Calculated properties

hafnium sulfide (HfS2) (P6_3/mmc), scandium replacing hafnium (Sc_Hf); r²SCAN+rVV10 with HSE06 band edges (remark: further charges may be stable); transition level above valence band (0/-1): 0.21 eV; transition level below conduction band (0/-1): 1.67 eV
monoclinic ZrO2, interstitial zirconium (Zr_i); HSE (remark: further charges may be stable); transition level above valence band (+1/0): 4.58 eV; transition level below conduction band (+1/0): 0.63 eV
barium magnesium antimonide (BaMg2Sb2) (P-3m1), interstitial barium (Ba_i); r²SCAN+rVV10 with HSE06 band edges (remark: further charges may be stable); transition level above valence band (+2/+1): 1.27 eV; transition level below conduction band (+2/+1): 0.09 eV; transition level above valence band (+1/0): 1.34 eV; transition level below conduction band (+1/0): 0.02 eV
YBiO3 (Pnma), O vacancy, site 8d at 0.18 0.57 0.66; r²SCAN with HSE06 band edges (remark: further charges may be stable); transition level above valence band (+2/0): 2.01 eV; transition level below conduction band (+2/0): 1.93 eV
diamond-cubic Ge (Fd-3m), interstitial K; HSE; transition level above valence band (+1/0): 0.77 eV; transition level below conduction band (+1/0): 0.00 eV
cadmium zinc oxide (CdZn4O5) (I-4m2), indium replacing cadmium (In_Cd); HSE; transition level above valence band (+1/0): 1.86 eV; transition level below conduction band (+1/0): 0.02 eV
TiAs2O7 (C2/c), holmium replacing titanium (Ho_Ti); HSE (remark: further charges may be stable; 4f levels left out); transition level above valence band (0/-1): 0.72 eV; transition level below conduction band (0/-1): 3.86 eV
Cd2OSe (I-42d), cobalt replacing cadmium (Co_Cd); r²SCAN with HSE06 band edges; transition level above valence band (+1/0): 0.63 eV; transition level below conduction band (+1/0): 0.21 eV